First-principles data

r2SCAN+rVV10 gives R-3m PtCoO2(0001) on Pnma MgB4(100) a shortest distance across of 2.09 Å and an interface dipole of 1.27 eV.

r2SCAN+rVV10 gives a film of TaTe<sub>4</sub> (100) on InGaSb<sub>2</sub> (100) [zincblende (110)] a shortest distance across of 3.06 Å and an interface dipole of 0.224 eV.

r2SCAN+rVV10 predicts that a film of Al (111) on CdP<sub>2</sub> (110), coincidence cell 3 has a shortest distance across of 2.46 Å and an interface dipole of 0.196 eV.

r2SCAN+rVV10 predicts that a film of TaMoN (001) on ZnTe (100) has a shortest distance across of 2.04 Å and an interface dipole of -0.924 eV.

r2SCAN+rVV10 predicts that a film of Li (110) on CuGaSe<sub>2</sub> (101) has a shortest distance across of 2.40 Å and an interface dipole of -1.13 eV.

r2SCAN+rVV10 predicts that a film of Al (110) on RbTbS<sub>2</sub> (10-14), coincidence cell 2 has a shortest distance across of 2.37 Å and an interface dipole of 1.49 eV.

r2SCAN+rVV10 gives a film of Ta<sub>2</sub>AlC (0001) on Ag<sub>2</sub>SeO<sub>4</sub> (001) a shortest distance across of 2.02 Å and an interface dipole of -0.303 eV.

r2SCAN+rVV10 gives a film of SrRuO<sub>3</sub> (010) on SiS<sub>2</sub> (110), coincidence cell 3 a shortest distance across of 2.31 Å and an interface dipole of 1.26 eV.